Computed values

* Ge2Si3C3Sn2 in No. 156, P substitutional on C (P_C) (site 1 of 3), 1/9 substitution: PBEsol unit-cell edge length a 3.646 Å, c-axis length 14.96 Å, mean separation between the doped site and its nearest neighbour (NN) 2.228 Å, ΔV_atom/V_atom 3.762 %
* Al3InSb3As in No. 160: PBEsol formation enthalpy -0.14 eV per atom
* PtTe2, Ta substitutional on Pt (Ta_Pt) in a sheet, 1/12 substitution: SevenNet-l3i5 (machine-learned potential) substitution energy E_sub 0.06 eV
* In in Fm-3m, Ag substituting for In, 1 in 27: optB86b-vdW electronic density of states near the Fermi level (within about 0.4 eV) 0.455 states/eV per atom
* MnCoSn2 in No. 225: MACE-MPA-0 (machine-learned potential) (remark: not the ground state) average volume per atom 17.6 Å³/atom
* (11-20)-oriented SnGeSi surface in No. 156, film thickness: 4.2 Å, termination: H: r2SCAN electron affinity (EA) 2.96 eV
* cassiterite (SnO2), (1 0 0)-oriented surface, 7.2 Å thick film: MACE-MPA-0 (machine-learned potential) surface energy 1.15 J m⁻²
* Sn4SiGe3O16 in Imm2: LDA (remark: doubtful: it includes the strain energy of another functional's geometry) ΔH_mix relative to SnGeO4 (Immm) and SnSiO4 (Immm) 4.327 meV/atom
* CoNiSi2, (010) film, about 12 Å thick (on the ordered crystal's own axes), with Ru for the outermost Co: r2SCAN electronic density of states near the Fermi level (within about 0.2 eV) 0.338 states/eV per atom
* TiNbCN in No. 156, B substitutional on C (B_C), 11.1% B-doped: r2SCAN electronic density of states near the Fermi level (within about 0.4 eV) 0.600 states/eV per atom
* InGa2Al3N6 in No. 1, Si substitutional on Ga (Si_Ga) (site 2 of 2), 1/4 substitution: PET-OMAD-S (machine-learned potential) substitution energy E_sub -1.14 eV
* (1 0 0)-oriented YScInN3 surface in No. 44, 5.0 Å thick film: PBE+rVV10L vacuum work function 3.91 eV
* (10-10)-oriented ScNbInC surface in No. 186, 8.4 Å thick film: SevenNet-0 (machine-learned potential) surface energy 1.66 J m⁻²
* (0 1 0)-oriented W2Si3Ge surface in No. 38, 4.6 Å thick film: PBEsol (remark: doubtful) electronic density of states near the Fermi level (within about 0.2 eV) 0.790 states/eV per atom
* LiInO2 in I41/amd, (100) surface, 6.5 Å film: PBE+rVV10L VBM depth below vacuum 5.46 eV
* AgCuAl2O4 in No. 187, neutral Ag vacancy (V_Ag), supercell size: 32 atoms, reference: pure elements: PET-OMat-S (machine-learned potential) formation enthalpy 0.39 eV